DFT results

| Compound | Space group | Method | Result | experiment |
|---|---|---|---|---|
| Ti2OsSi | F-43m | DFT (PBE) | largest site-resolved magnetic moment 1.10 μB; J_s 0.39 T; unsigned degree of spin polarisation at E_F 70 %; energy change from FM to the most stable non-FM ordering 80 meV per magnetic atom | - |
| Ac2NiFeO6 | C2/m | r2SCAN+U | largest site-resolved magnetic moment 3.73 μB; J_s 0.57 T; unsigned degree of spin polarisation at E_F 100 %; energy change from FM to the most stable non-FM ordering 32 meV per magnetic atom | - |
| CaCo3(P2O7)2 | P21/c | r2SCAN+U | largest site-resolved magnetic moment 2.64 μB; J_s 0.00 T; energy change from FM to the most stable non-FM ordering -2 meV per magnetic atom | - |
| Mn3GaN | Pm-3m | r2SCAN meta-GGA | largest site-resolved magnetic moment 3.15 μB; J_s 0.64 T; unsigned degree of spin polarisation at E_F 14 %; energy change from FM to the most stable non-FM ordering -109 meV per magnetic atom | ordered moment = 2.34 μB (cubic, for Mn, 4.2 K) |